First-principles data

- amorphous In-Ga-Zn-O (In:Ga:Zn = 3:1:2), O atom (neighbours Ga at 1.86 Å (which has 5 O), Zn at 1.96 Å (4 O), In at 2.08 Å (6 O); 2.16 Å from the defect) at an O vacancy (charge +2; the missing O was bonded to 2 In and 1 Ga; nearest metals In at 2.2 Å, In at 2.5 Å, Ga at 3.0 Å, Ga at 3.1 Å and In at 3.3 Å), 1 eV broadening applied, energy calibrant: measured ZnO peak: LAK with a full core hole on r²SCAN geometries (remark: not checked against measurements; a learned potential made the glass; includes a lasting rearrangement of the glass) O K-edge XANES peak height (absolute cross section, peak 1 of 2) 0.98 Mb, O K-edge XAS peak cross-section (peak 2 of 2) 0.72 Mb
- Si at the coincidence interface of Cu(111) with Ta-terminated WC-type TaN(0001), one solute atom per 0.66 nm², matched at 4:3 surface cells, rotated by 30°, TaN strained by -0.6% and -0.6%: RPBE (remark: the same calculation in r2SCAN missed its lab check; an idealized interface, with no sites tried inside the TaN; the conductor would break within itself first) change in ideal work of separation per segregant atom, Rice-Wang thermodynamic model, segregant on the TaN fracture surface (negative if embrittling) -0.03 eV
- gas-phase reaction MgCl(OMe) → MgCl + OMe: CCSD(T)//PBE0-D3(BJ) (remark: not checked against measurements) bond dissociation enthalpy at 298 K 398.2 kJ mol⁻¹
- unmodified Cu<sub>2</sub>O (111) surface, ordered monolayer of the thiol C10H5F17S (R-SH → RS* + H*, R = 1H,1H,2H,2H-perfluorodecyl, H* on a surface anion), molecular coverage 1.61 nm⁻², 1 per periodic cell: rev-vdW-DF2 (remark: this kind of calculation missed its lab check; such tilts were far too large; a non-stoichiometric surface may be more stable; includes a rearrangement of the surface) off-normal tilt of the molecular chains 71 °
- CCCHCHCHO* → CCCHCCHO* + H* on Cu(111): rev-vdW-DF2 C–H distance in the transition state, breaking bond 1.65 Å, ν<sub>imag</sub> of the transition state (magnitude, slab frozen) 817 1/cm, net Bader charge of the adsorbate at the transition state -1.06 e, ZPE correction to E<sub>a</sub>,fwd -0.21 eV
- gas-phase dissociation CH2=CHCN⁺ → C2H3 + CN⁺, parent molecule: acrylonitrile: ωB97M-V//ωB97X-D3(BJ) (remark: not checked against measurements) fragmentation energy at 0 K 9.14 eV
- monoclinic HfO2 [P21/c], F on O's site next to a vacancy of O, charge -2, spin 1/2, on the O site with 4 Hf at a mean 2.20 Å and the O site with 3 Hf at a mean 2.08 Å, about C1 symmetry, nucleus: Hf with 6 O at 2.06 to 2.27 Å, 3.3 Å from the atom with the most spin: DD-PBE0 on HSE06 geometries (remark: hardly checked against measurements for such a metal; the orbital term is left out, and may be large; the isotropic part lacks core polarization) isotropic hyperfine coupling constant of ¹⁷⁷Hf -18.5 MHz, b(¹⁷⁷Hf) in A∥ = a + 2b -3.01 MHz
- RuI* → Ru* + I* on Ru(0001): r²SCAN+rVV10//rev-vdW-DF2 (remark: the same calculation in rev-vdW-DF2 missed its lab check; a pose with a barely broken bond is lower; an earlier saddle may be higher; the top lies below the separated reactants or products) activation energy (E<sub>a</sub>) relative to the adsorbed reactant state -0.02 eV
- amorphous InGaZnO<sub>4</sub> cooled from the melt at 3 K/ps, In atom (bonded to 5 O; 3.97 Å from the defect) at an O vacancy (charge 0; the missing O was bonded to 1 In, 1 Ga and 2 Zn; nearest metals Zn at 1.4 Å, Zn at 1.7 Å, In at 2.3 Å, Ga at 2.7 Å and Ga at 3.1 Å): HSE06 on r²SCAN geometries (remark: such values missed their lab check, which had only other elements; a learned potential made the glass; includes a lasting rearrangement of the glass) ¹¹⁵In quadrupolar coupling constant C_Q -108 MHz
- [TiO(OH)<sub>4</sub>]²⁻ + HF ⇌ [TiOF(OH)<sub>3</sub>]²⁻ + H<sub>2</sub>O in water: ωB97M-V/SMD//B3LYP-D4 with no outer waters (remark: not checked against measurements, and ωB97M-V/SMD's mean absolute error on binding constants is 8.1 log units) common logarithm of the reaction equilibrium constant at 25 °C 13.1, standard molar Gibbs energy of reaction at 25 °C -74.8 kJ mol⁻¹
- amorphous Ga-Zn oxide (Ga:Zn = 1:1), O atom (neighbours Ga at 1.84 Å (which has 3 O), Ga at 1.87 Å (4 O), Zn at 1.94 Å (3 O); 2.91 Å from the defect) at an O vacancy (charge +1; the missing O was bonded to 2 Ga and 2 Zn; nearest metals Ga at 1.9 Å, Zn at 1.9 Å, Zn at 2.5 Å, Zn at 3.0 Å and Ga at 3.1 Å): HSE06 on r²SCAN geometries (remark: not checked against measurements; a learned potential made the glass; this form is never the stable one in HSE06) contact hyperfine parameter for O-17 -96.0 MHz, ¹⁷O hyperfine principal value (smallest in magnitude) -87.0 MHz, intermediate-magnitude principal value of the ¹⁷O hyperfine tensor -88.0 MHz, largest-magnitude ¹⁷O A-tensor principal component -113 MHz
- pair of neutral He and Fe atoms in vacuum, classical trajectories on the repulsive branch of the lowest potential curve found, at the stated c.m. energy: scalar-relativistic LDA (remark: not checked against measurements) MTCS at 100 eV 1.12 Å², MTCS at 300 eV 0.550 Å², MTCS at 1000 eV 0.220 Å², MTCS at 3000 eV 0.0759 Å²
- SiMeCl3 adsorbed on bare RuAl(110), coverage 1.00 per nm², reacted: split into SiCH3 (on Al and Ru) and 3 × Cl (on Al and Ru), 3 Si-Cl bonds opened: rev-vdW-DF2 (remark: the same calculation in r2SCAN+rVV10 missed its lab check; other products may be lower) E<sub>ads</sub> for reactive adsorption from the gas phase (negative if exothermic) -3.29 eV
- reaction SnOBr(g) + e⁻ → SnO⁻(g) + Br(g): PBE0-D3(BJ)//ωB97X-D3(BJ) (remark: not checked against measurements) thermochemical onset at 0 K 0.87 eV
- EtSH adsorbed on bare α-quartz SiO2(0001), closed by siloxane bridges, non-dissociative adsorption, θ = 0.70 nm⁻²: r²SCAN+rVV10 shortest nonbonded H···O distance between adsorbate H and surface O 2.55 Å
- the gas-phase dissociation Hf(NMe2)3(OEt) → Hf(NMe2)2(OEt) + NMe2: ωB97M-V//ωB97X-D3(BJ) (remark: not checked against measurements) energy required to break the bond at T = 0 K 4.10 eV
- amorphous In-Ga-Zn-O (In:Ga:Zn = 1:3:6), O atom (bonded to 1 In, 1 Ga and 1 Zn; 2.84 Å from the defect) at an O vacancy holding one H (charge -1; as H on metal; the missing O was bonded to 1 Ga and 2 Zn; nearest metals Ga at 1.5 Å, Zn at 1.7 Å, Zn at 1.8 Å, Zn at 2.7 Å and Ga at 3.3 Å): LAK on r²SCAN geometries (remark: such values missed their lab check; a learned potential made the glass; metals trap two of the electrons, and in HSE06 such forms are almost never as stable as charge +1) ¹⁷O C_Q 4.48 MHz
- O interstitial in amorphous In-Ga-Zn-O (In:Ga:Zn = 3:1:1), where the defect of charge 0 is a peroxide species, first O coordinated to Ga at 1.89 Å and In at 2.23 Å, second to Zn at 2.03 Å and In at 2.24 Å: HSE06 (remark: a learned potential made the glass; not checked against measurements, and a related check on crystals missed; a single hole may be bound too weakly; one site in one model) (0/-) charge transition level below the CBM -0.18 eV, (-/2-) charge transition level below the CBM 1.10 eV, (0/-) charge transition level above the VBM 2.47 eV, (-/2-) charge transition level above the VBM 1.19 eV
- gas-phase ion-pair formation e⁻ + Hf(NMe2)2(OH) → Hf(NMe2)(OH)⁺ + NMe2⁻ + e⁻: ωB97M-V//ωB97X-D3(BJ) (remark: not checked against measurements) thermochemical onset at 0 K 9.33 eV
- aqueous cleavage of the Si-O bond of Si-OH at a corner of the cage Si4O6, whose other corners bear H (a cluster model of SiO2) by H3PO4, 3 additional explicit waters, etchant concentration 1 mol/L, associative mechanism, alternative to the lowest-energy path located: r²SCAN-D4/SMD//B3LYP-D4 (remark: this method missed its lab check) effective activation Gibbs energy at 25 °C (maximum rise above the lowest preceding minimum, reactants included) 47.3 kJ mol⁻¹
- aqueous Si(NH2)3-H, before any attack on the bond shown by the dash: B3LYP-D4/C-PCM interatomic distance r(Si-H) for the bond to the departing group 1.490 Å
- CF<sub>2</sub>⁻ + CFCl fragmentation channel of gas-phase C<sub>2</sub>F<sub>3</sub>Cl⁻, parent molecule: chlorotrifluoroethylene: ωB97M-V//ωB97X-D3(BJ) (remark: not checked against measurements) fragmentation energy at 0 K 3.48 eV
- reaction MoO(OH)<sub>2</sub>(g) + e⁻ → Mo(OH)<sub>2</sub>⁻(g) + O(g): ωB97M-V//ωB97X-D3(BJ) (remark: not checked against measurements; a ground state's spin is unsure) thermochemical onset at 0 K 5.79 eV
- shorted parallel-plate capacitor made of (0001)-oriented WZ ZnO and (111)-oriented, nitrogen-terminated NbN electrodes, thickness 8 cation planes, B1-NbN strained in plane to the ferroelectric, atomically sharp interfaces, monodomain: PBEsol with a finer k-mesh on r²SCAN+rVV10 geometries (remark: the same calculation in r2SCAN+rVV10 missed its lab check; an electrode reconstructed; sensitive to the k-mesh; carriers spilled into the film in r2SCAN+rVV10, so barriers and fields reflect a pinned band edge, not the interface; includes any change in the interface's bonding) n-type SBH difference between polarization states (away from minus toward the electrode) -0.54 eV
- wurtzite AlN with Sc on 16.7% of the cation sites, (0001) film at -2% biaxial strain, one quasi-random Al40Sc8N48 cell, uniform polarization reversal through the layered hexagonal structure: GGA-PBEsol (remark: the same calculation in r2SCAN+rVV10 missed its lab check; real films switch at far lower fields) intrinsic switching field from the maximum slope of the energy path, forward 36.1 MV/cm, backward-switching intrinsic E<sub>c</sub>, from the steepest gradient of the energy–polarization path 36.2 MV/cm
- wurtzite AlN with Lu on 33.3% of the cation sites, (0001) film at +3% biaxial strain, one quasi-random Al32Lu16N48 cell, lowest unconstrained path found for polarization reversal in 48 formula units: HSE06 on r²SCAN+rVV10 geometries theoretical electronic band gap (at the transition state) 3.58 eV
- gas-phase dissociative electron attachment e⁻ + iPrCpH → C7H9 (SMILES C[CH]C1=CC=CC1) + CH3⁻, parent molecule: 1-isopropylcyclopentadiene: ωB97M-V//ωB97X-D3(BJ) (remark: not checked against measurements) thermochemical onset at 0 K 2.84 eV
- wurtzite Al<sub>0.75</sub>Sc<sub>0.25</sub>N alloyed with Ca at 4.17% of the metal sites and O at 4.17% of the non-metal sites, fully relaxed, single Al<sub>34</sub>Sc<sub>12</sub>Ca<sub>2</sub>N<sub>46</sub>O<sub>2</sub> SQS: HSE06 (remark: the same calculation in r2SCAN+rVV10 missed its lab check) thickness-extensional coupling factor squared, k_t² 16.5 %
- clean Si0.25Ge0.75(001)-2×1, band of the Ge-H stretch of GeH3 bonded to Si (one mode per cell) at the reacting site after the step GeH4(g) → GeH3* + H* (at the two atoms of one dimer (bare Si and bare Si)), cell area 2.5 nm²: rev-vdW-DF2 (remark: not checked against measurements; the product may have lower forms) I<sub>IR</sub> per cell (E ⊥ surface) 29 km/mol
- GaN(0001) surface precovered with 3/4 ML OH and 1/4 ML H<sub>2</sub>O atop Ga, with 7.6 HF per nm² then adsorbed, removal of one surface atom as NH3(g), 1.05 nm² surface cell: r²SCAN+rVV10 (remark: not checked against measurements; a rebuilt layer, which a real surface needn't reach; an upper bound; the polar slab has an unscreened field; the starting surface has a lower form) minimum removal energy over the sites sampled, any ligands coming from the surface 0.74 eV
- gas-phase reaction BiH2(OSiMe3) → BiH + SiMe3(OH): transition-state theory on r²SCAN-D4//PBE0-D3(BJ) (remark: not checked against measurements; the products need a change of spin) log10 of the first-order rate coefficient at the high-pressure limit, in s⁻¹, at 200 °C -3.5, log10 of the first-order rate coefficient at the high-pressure limit, in s⁻¹, at 300 °C -0.5, log10 of the first-order rate coefficient at the high-pressure limit, in s⁻¹, at 400 °C 1.5
- a 5-atom Rh cluster on Ta(110), lowest form found, unreacted with the surface: r²SCAN+rVV10 (remark: this method missed its lab check) energy gain per atom on clustering of isolated adatoms (positive if clustering is favorable) -0.06 eV, E_(N−1) + E<sub>1</sub> − E<sub>N</sub> (adsorbed clusters and isolated adatom) -0.06 eV, ΔE per atom relative to bulk metal -0.91 eV, cluster binding energy per atom with respect to atoms in vacuum (> 0 if bound) 6.70 eV, splitting energy into 3-atom + 2-atom adsorbed clusters 0.08 eV